At the optB88-vdW//rev-vdW-DF2 level, CH$_{3}$C* dissociation to CH$_{2}$C* + H* on the RhAl(110) surface exposing both Al and Rh (remark: not checked against measurements) shows a reaction energy E$_{rxn}$, non-interacting separate adsorbates of -0.03 eV.
At the r2SCAN+rVV10 level, SiMe2(NMe2)2 adsorbed on dried amorphous SiO2, with strained, exposed Si and 1.4 free OH per nm² (non-dissociative adsorption, θ = 0.69 nm⁻²) (remark: one small patch, and a learned potential made the glass; the surface is metastable, as it has a lower form) shows a net charge of the adsorbed species by Bader partitioning of 0.09 e and a vacuum-level change caused by the adsorbate of -1.31 eV.
At the HSE06 on r2SCAN+rVV10 geometries level, Ge-doped rutile TiO$_{2}$ (3 Ge replacing Ti in 8 formula units) (one SQS supercell relaxed to zero stress, C2/m symmetry) (remark: not checked against measurements) shows a calculated energy band gap of 3.4 eV.
At the PBEsol ΔSCF on r2SCAN+rVV10 geometries level, a surface Hf atom (bonded to 6 O, and to O of the adsorbate; 1.6 Å below the adsorbate-free surface's top heavy atom) beside intact adsorbed (3-aminopropyl)triethoxysilane on hydroxylated monoclinic HfO2(-111), with 2.3 terminal OH and 2.3 bridging OH per nm² (coverage 0.76 per nm²) (remark: its lab check passed, but had no case like this; partly dissociated, with a bond stretched by over 18%; its calibration, in a metal, may not carry over; a bond of the surface opens; less sure for a transition metal in a compound) shows a binding energy E$_{b}$ of the hafnium 4f7/2 level with respect to the vacuum level of the surface without adsorbates (calibrated to one measured line) of 20.83 eV.
According to scalar-relativistic LDA, a pair of neutral C and Na atoms in vacuum (lowest-energy electronic solution found, vs. two non-interacting atoms) (remark: not checked against measurements) has a V(r = 1.3 Å) of 5.596 eV, a V(r = 1.4 Å) of 3.363 eV, a V(r = 1.5 Å) of 1.409 eV, a V(r = 1.6 Å) of -0.011 eV, a V(r = 1.8 Å) of -1.659 eV and a V(r = 2 Å) of -2.323 eV.
According to r2SCAN on r2SCAN+rVV10 geometries, an Al atom (in C4H10AlO; bonded to O and C, and to 2 N of the surface) of the adsorbed product of the step N-H* + AlMe2(OiPr) → N-AlMe(OiPr)* + CH4 on AlN(10$\bar{1}$0) with one NH$_{2}$ on each surface Al atom and one H on each surface N atom (surface coverage 1.08 nm⁻²) (remark: the product may have lower forms) has a ground-state Bader charge of Al of 2.39 e, a QTAIM charge of Al in the presence of the core hole, including the hole's charge of 2.65 e and a core-hole-induced increase in the adsorbate's Bader electron count (overestimates CT) of 0.37.
According to r2SCAN+rVV10, Ca on the Al site at the 180° domain boundary on the (21$\bar{3}$0) plane in wurtzite AlN (IDB*-type boundary kinked every 2½ cells, advancing by displacement of its kinks, defect in the -1 charge state, 82 Å² of wall per defect) (remark: not checked against measurements; uncorrected for its images' field, which can attract the wall) has an energy barrier for the DW to step through the point defect, easy direction of motion of 0.807 eV, an E$_{a}$ for the wall step through the defect, harder direction of 0.842 eV, an overall DW propagation barrier across the defect site (easier direction) of 1.298 eV and an overall barrier to wall passage through the defect, higher-barrier direction of 1.334 eV.
At the hybrid DFT (HSE06) level, a H interstitial neighboring a P dopant on a Si site in 3C-SiC (space group F$\bar{4}$3m, #216) (lowest-energy structure taken separately for each charge) (remark: not checked against measurements) shows a change in defect formation energy at -1.5% volumetric strain under hydrostatic deformation, charge state 0 of -8 meV, a change in defect formation energy at +1.5% volumetric strain under hydrostatic deformation, charge state 0 of 8 meV, a strain-induced change in formation energy of the defect in charge state 0, most favourable orientation, (001) biaxial strain of -2% of -6 meV, a strain-induced change in formation energy of the defect in charge state 0, most favourable orientation, (001) biaxial strain of +2% of 23 meV, a formation enthalpy change of the defect in charge state 0 with uniaxial loading along [110] to -1% strain, preferred orientation of -5 meV and a formation enthalpy change of the defect in charge state 0 with uniaxial loading along [110] to +1% strain, preferred orientation of 2 meV.
According to scalar-relativistic Hartree-Fock, a pair of neutral W and Re atoms in vacuum (lowest-energy state found, zero impact parameter, as a function of c.m. collision energy) (remark: not checked against measurements) has a classical turning point at 300 eV of 0.983 Å, a classical turning point at 1000 eV of 0.759 Å and a classical turning point at 3000 eV of 0.578 Å.
According to B2GP-PLYP-D3(BJ)//ωB97X-D3(BJ), the gas-phase dissociation SiF2(SMe) → SiF(SMe) + F (remark: not checked against measurements) has a bond dissociation energy (BDE) at 0 K of 4.63 eV.
At the ωB97M-V//ωB97X-D3(BJ) level, the gas-phase ion-pair formation e⁻ + C2F3Cl → CFClCF⁺ + F⁻ + e⁻ (parent molecule: chlorotrifluoroethylene) (remark: not checked against measurements; a ground state's spin is unsure) shows a thermochemical reaction threshold ΔE(0 K) of 11.76 eV.
At the LAK level, a substitutional Cl_N defect in an o-Hf$_{0.5}$Zr$_{0.5}$O$_{2}$ stack with TiN(111) contacts on both sides and 5.6×10¹⁴ cm⁻² of additional O (0.9 angstrom beneath interface no. 1 within the electrode, bonding partners 6 Ti, 6.3×10¹³ per square centimetre) (remark: one site in one model; not checked against measurements) shows a defect formation energy at the electrode Fermi level, referenced to Cl$_{2}$ and N$_{2}$ molecules of 4.92 eV.
According to DFT (r2SCAN), TiSi2 (space group Fddd) (C54 structure, axes b < a < c, in biaxial tension in (100), equal strains in the plane, free along its normal) (remark: past the first instability in r2SCAN) has an energy relative to the unstrained crystal at 10% in-plane biaxial strain of 295.2 meV atom⁻¹, an energy relative to the unstrained crystal at 12% in-plane biaxial strain of 395.9 meV atom⁻¹, an energy relative to the unstrained crystal at 14% in-plane biaxial strain of 499.5 meV atom⁻¹ and an energy relative to the unstrained crystal at 16% in-plane biaxial strain of 598.2 meV atom⁻¹.
At the LAK on r2SCAN geometries level, an O atom (bonded to 2 In and 1 Ga; 3.63 Å from the defect) at an O vacancy holding two H (charge +2; as one H on metal and a hydroxyl; the missing O was bonded to 2 Ga and 1 Zn; nearest metals Ga at 2.0 Å, Zn at 2.1 Å, Ga at 2.5 Å, Ga at 3.1 Å and In at 3.4 Å) in amorphous InGaZnO$_{4}$ (a-InGaZnO$_{4}$) (remark: such values missed their lab check; a learned potential made the glass) shows a ¹⁷O NMR quadrupolar coupling parameter C_Q of 5.16 MHz.
According to r2SCAN+rVV10, dicobalt hexacarbonyl tert-butylacetylene adsorbed on bare NiSi(010), in the setting Pnma, whose b is the shortest axis (non-dissociative adsorption, θ = 0.44 nm⁻²) (remark: partly dissociated, with a bond stretched by over 18%; the thin slab distorts; the surface is metastable, as it has a lower form; a bond of the surface opens) has a shortest interfacial C-Si bond, adsorbate C to substrate Si of 1.84 Å, a shortest interfacial C-Ni bond, adsorbate C to substrate Ni of 1.85 Å, a shortest interfacial O-Si bond, adsorbate O to substrate Si of 1.78 Å, a largest Δr(Co–C) upon adsorption of 0.897 Å, a largest Δd(Co-Co) on adsorption of 0.169 Å and a largest Δr(C–O) upon adsorption of 0.130 Å.
According to HSE06-D3(BJ)//r2SCAN+rVV10, the reaction N-SiCl3* + N2H4 → N-SiCl2(NHNH2)* + HCl (co-reactant's ligand exchange; following N-H* + SiCl4 → N-SiCl3* + HCl; the grafted Si is bonded to one NH of the surface) on (0001) surface of β-Si$_{3}$N$_{4}$ covered by 6.0 NH$_{2}$ and 6.0 NH per nm² (periodic surface cell, 1.50 nm²) (remark: r2SCAN+rVV10 missed its lab check on barriers; other bonds change too) has a reverse barrier height with respect to the products in their adsorbed state of 0.92 eV and an energetic span of the reaction path, desorption included (largest rise from any state to a later one) of 1.19 eV.
According to rev-vdW-DF2, an adlayer of acac on Si-terminated CoSi2(111) (1.49 nm² cell, acac: acetylacetonate) (remark: the surface itself rearranges; the thin slab's top layer has slid) has a work function Φ at 4.7 nm⁻² of 3.57 eV, a mean Bader partial charge summed over each adsorbate, at 4.7 adsorbates per square nanometer of -0.96 e, a work function Φ at 5.4 nm⁻² of 4.48 eV and a mean Bader partial charge summed over each adsorbate, at 5.4 adsorbates per square nanometer of -0.87 e.
According to DFT (r2SCAN), polar orthorhombic (Pca21) ZrO2 with La on 6.25% of the cation sites and Nb on 6.25% of the cation sites ((001) film at 0% biaxial strain, one quasi-random Zr28La2Nb2O64 cell, single domain, axis 1 the long one and 3 along the polarization as counted from fluorite) (remark: not checked against measurements) has a piezoelectric modulus d$_{33}$,f of a laterally clamped film along the surface normal of -5.12 pm/V.
At the RPBE level, a single Al atom adsorbed on Ag(111) (adsorbed without reacting with the surface) (remark: the same calculation in r2SCAN+rVV10 missed its lab check) shows a −E$_{ads}$, relative to the free atom (positive for stable adsorption) of 2.03 eV.
According to r2SCAN+rVV10, niobium and nitrogen co-doped monoclinic ZrO$_{2}$ (P21/c) with cation-site and anion-site dopant fractions of 3.12% and 1.56% respectively (relaxed lattice parameters and positions (zero stress), one Zr$_{31}$NbO$_{63}$N SQS, no configurational averaging) (remark: not checked against measurements) has a shortest lattice parameter of the pseudocubic cell of 5.125 Å, an intermediate edge length of the pseudocubic cell of 5.224 Å and a longest pseudocubic lattice parameter of 5.294 Å.
At the optB86b-vdW on r2SCAN geometries level, an Ag dopant on a N site in Ta$_{4}$N$_{5}$ (space group I4/m, #87) (most stable of the symmetry-inequivalent sites) (remark: not checked against measurements) shows a solution energy of Ag relative to bulk Ag and N$_{2}$ of 4.97 eV.
At the ωB97X-D3(BJ) level, gaseous XeF2 (name: xenon difluoride) shows a harmonic frequency ω_1 (of 4 modes, lowest first) of 217 1/cm, a harmonic frequency ω_2 (of 4 modes, lowest first) of 220 1/cm, a harmonic frequency ω_3 (of 4 modes, lowest first) of 548 1/cm and a harmonic frequency ω_4 (of 4 modes, lowest first) of 574 1/cm.
At the LAK level, EuGe2-type CaSi$_{2}$ (space group P$\bar{3}$m1, #164) (r2SCAN-relaxed structure) shows an average Fermi velocity of 6.86 ×10⁵ m/s.
At the ωB97X-D3(BJ) level, the product complex of the gas-phase reaction Si(CH3)3(OCH3) + Si(OH)3(Si(OH)3) → Si(CH3)3(Si(OH)3) + Si(OH)3(OCH3) (singlet; second reactant: a molecular model of an oxygen vacancy, which is an Si-Si bond; surface modeled: silica) shows a distance between the Si and O atoms whose bond is broken in the reaction of 4.42 Å, a MBO of the Si–O bond that breaks in the reaction of 0.00, a d(Si–Si) of the breaking bond of 4.35 Å, a Mayer index for the Si–Si bond that undergoes scission of 0.00, a Si–Si distance (bond formed in the reaction) of 2.33 Å and a Mayer bond index for the Si-Si bond formed by the reaction of 0.89.
At the DFT (r2SCAN) level, an O atom (neighbours Ga at 1.82 Å (which has 3 O), In at 2.11 Å (5 O), Ga at 2.21 Å (5 O); 2.68 Å from the defect) at an O vacancy (charge +1; the missing O was bonded to 4 Ga; nearest metals Ga at 1.9 Å, Ga at 2.1 Å, Ga at 2.4 Å, Ga at 2.4 Å and Ga at 3.2 Å) in amorphous In-Ga-O with In:Ga = 1:5 (remark: not checked against measurements; a learned potential made the glass; this form is never the stable one in HSE06) shows a ¹⁷O isotropic hyperfine coupling constant of -67.6 MHz, a smallest-magnitude ¹⁷O A-tensor principal component of -53.0 MHz, an intermediate-magnitude ¹⁷O A-tensor principal component of -53.7 MHz and a largest-magnitude ¹⁷O A-tensor principal component of -96.1 MHz.
At the a collision-limit estimate on PBE0-D3(BJ) level, the gas-phase reaction AlMe2(CH2Ph) → AlMe2 + CH2Ph (remark: not checked against measurements) shows a log10 of the upper limit to the high-pressure-limit rate constant (s⁻¹) at 200 °C of -12.0, a log10 of the upper limit to the high-pressure-limit rate constant (s⁻¹) at 300 °C of -6.5 and a log10 of the upper limit to the high-pressure-limit rate constant (s⁻¹) at 400 °C of -2.7.
At the CCSD(T)//ωB97X-D3(BJ) level, gaseous InH(OiPr) (name: hydrido(isopropoxo)indium) (remark: not checked against measurements) shows a vertical ionisation energy (VIE) of 7.61 eV, an adiabatic ionization energy of 6.71 eV, an E(neutral) − E(anion) with both at the neutral equilibrium geometry of 1.37 eV, an EA_ad of 1.94 eV and a vertical photodetachment energy of the anion of 2.27 eV.
According to ωB97M-V//ωB97X-D3(BJ), the dissociation of gaseous BH$_{2}$(AsH$_{3}$)⁺ into BH(AsH$_{3}$) and H⁺ (remark: not checked against measurements; a ground state's spin is unsure; a species has a lower, rearranged form) has a dissociation energy D_0 of 11.34 eV.
At the HSE06 on r2SCAN+rVV10 geometries level, non-polar orthorhombic (Pbcn) Hf0.5Zr0.5O2 with Ti on 6.25% of the cation sites (clamped to the polar phase's (111) plane at +3% biaxial strain, in its own lowest orientation, one quasi-random Hf15Zr15Ti2O64 cell) (remark: not checked against measurements) shows a calculated energy band gap (counting any defect levels) of 5.1 eV.
According to r2SCAN with semicore states, an O atom (bonded to 1 Ga and 3 Zn at 1.94 to 2.05 Å) in amorphous Ga-Zn-O with Ga:Zn = 1:1 (pristine, quenched model 1) (remark: such values missed their lab check; a learned potential made the glass; the sign means little, as η is near 1) has a ¹⁷O NMR quadrupolar coupling parameter C_Q of -1.88 MHz.
According to r2SCAN+rVV10, a short-circuited Pt(110)/Hf$_{0.5}$Zr$_{0.5}$O$_{2}$(001)/Pt(110) capacitor with a polar Pca2_1 film (8 cation planes thick, ordered alloy, fcc Pt strained to fit the film, abrupt single-domain model, polarization counted from cubic fluorite, polarized from bottom to top, with one O vacancy in the outermost layer at the top interface, one per 79 Å², neutral cell, planes counted from the interface that the polarization points away from) (remark: not checked against measurements; the electrode is strained by up to 5.7%; an electrode reconstructed) has an average cation Bader charge in cation layer 7 of 2.66 e and an average cation Bader charge in cation layer 8 of 2.48 e.
At the r2SCAN+rVV10 level, the reaction N-H* + GeCl4 → N-GeCl3* + HCl on amorphous Si2N2O with 1.7 NH2, 3.4 OH and 3.4 NH per nm² (1.18 nm² cell) (remark: not checked against measurements; its edge-sharing tetrahedra may be unusually reactive; one patch of a glass that a learned potential made; the slab has a lower form) shows a ΔE$_{rxn}$ (separated reactants → adsorbed products) of -0.37 eV, a ΔE$_{rxn}$ (separated reactants → separated products) of 0.04 eV and a reaction energy for desorption of the gaseous product of 0.42 eV.